Calculations on the vacancy-Ga pair (V_O–Ga_Al) in theta-alumina (space group C2/m, no. 12) (lowest-energy structure taken separately for each charge) with DD-r2SCAN (remark: its two charges lie on unlike sites or axes; not checked against measurements) yield a transition level above valence band (-1/-2) of 8.05 eV, a pressure coefficient of the transition level's height above the valence band (-1/-2) of 42 meV/GPa and a pressure coefficient of the transition level's depth below the conduction band (-1/-2) of 3 meV/GPa.

With HSE06 hybrid DFT, we obtain for the Mn-Au pair (Mnᵢ–Au_Si) in silicon (N↑ − N↓ equivalent to 3 μB at q = +1 and 4 μB at q = 0) (remark: may be a broken-symmetry spin state) a transition level above valence band (+1/0) of 0.46 eV and a transition level below conduction band (+1/0) of 0.68 eV.

Calculations on the S-B pair (S_C–B_C) in 4H-silicon carbide (lowest-energy structure taken separately for each charge) with HSE06 hybrid DFT (remark: not checked against measurements) yield a transition level above valence band (0/-1) of 3.01 eV, a pressure coefficient of the transition level's height above the valence band (0/-1) of 7 meV/GPa and a pressure coefficient of the transition level's depth below the conduction band (0/-1) of -4 meV/GPa.

With r2SCAN meta-GGA, we obtain for the F-P pair (Fᵢ–P_N) in gallium nitride (N↑ − N↓ equivalent to 1 μB at q = 0 and 0 μB at q = -1) (remark: one charge is never the lowest (negative U); this method missed its lab check) a transition level above valence band (0/-1) of 0.73 eV and a transition level below conduction band (0/-1) of 1.63 eV.

With r2SCAN meta-GGA, we obtain for the H-In pair (Hᵢ–In_Hf) in monoclinic hafnium oxide (space group P2₁/c, no. 14) (N↑ − N↓ equivalent to 0 μB at q = 0 and 1 μB at q = -1) (remark: one charge is never the lowest (negative U); one charge would lose its carrier to a band; this method missed its lab check) a transition level above valence band (0/-1) of 4.74 eV and a transition level below conduction band (0/-1) of -0.16 eV.

Calculations on a Co atom occupying a Ga lattice site in beta-gallium oxide (at the Ga site with 6 O neighbors (average distance 2.00 Å), spin moment 2 μB in the 0 charge state and 3 μB in the -1 charge state, with the 0 charge state in a metastable structure) with HISS (remark: a lower electronic state was found; this method missed its lab check) yield a transition level above valence band (0/-1) of 2.47 eV and a transition level below conduction band (0/-1) of 2.92 eV.

With HSE06 hybrid DFT, we obtain for the H-vacancy pair (Hᵢ–V_N) in β-silicon nitride (at the N site with 3 Si neighbors (average distance 1.74 Å), spin moment 1 μB in the -1 charge state and 0 μB in the -2 charge state, with the -1 charge state in a metastable structure) (remark: one charge is never the lowest (negative U)) a transition level above valence band (-1/-2) of 3.31 eV and a transition level below conduction band (-1/-2) of 2.45 eV.

With DD-RSH-CAM, we obtain for a Ru atom occupying an Al lattice site in ordered In₀.₂₅Al₀.₇₅As (space group P-43m, no. 215) (ordered alloy) (remark: less sure for a partly filled d or f shell) a transition level above valence band (+1/0) of 0.66 eV, a transition level below conduction band (+1/0) of 1.60 eV, a transition level above valence band (0/-1) of 1.35 eV, a transition level below conduction band (0/-1) of 0.91 eV, a transition level above valence band (-1/-2) of 1.80 eV and a transition level below conduction band (-1/-2) of 0.45 eV.

With r2SCAN+rVV10 on r2SCAN geometries, we obtain for Ni_i in amorphous In₂O₃ (averaged over the lowest-energy site in each cell) (remark: not checked against measurements; a learned potential made the glass; charge or spin leaves the guest in some cells; an electronic state is unsure) a transition level above valence band (+3/+2) of 0.66 eV.

Calculations on a Cu atom occupying a La lattice site in A-lanthanum oxide with HSE06 hybrid DFT (remark: less sure for a partly filled d or f shell; r2SCAN misplaces the host's 4f levels; a charge may not be stable; the carriers may be the host's own; the host's gap may be too narrow; this method missed its lab check) yield a transition level above valence band (+2/+1) of 1.16 eV, a transition level below conduction band (+2/+1) of 4.07 eV, a transition level above valence band (+1/0) of 1.28 eV and a transition level below conduction band (+1/0) of 3.96 eV.

With DD-r2SCAN, we obtain for the Y-W pair (Y_Zr–W_Hf) in ordered Hf₀.₅Zr₀.₅O₂ (space group Pc, no. 7) (ordered alloy, lowest-energy configuration for each charge state) (remark: not checked against measurements) a transition level above valence band (0/-1) of 3.99 eV, a pressure coefficient of the transition level's height above the valence band (0/-1) of 13 meV/GPa and a pressure coefficient of the transition level's depth below the conduction band (0/-1) of 0 meV/GPa.

Calculations on interstitial Co in ordered Mg₀.₅Zn₀.₅O (space group Pmc2₁, no. 26) (ordered alloy) with r2SCAN with HSE06 band edges (remark: a lower state may be missing; less sure for a partly filled d or f shell; the host's gap may be too narrow) yield a transition level above valence band (+1/0) of 3.73 eV and a transition level below conduction band (+1/0) of 0.13 eV.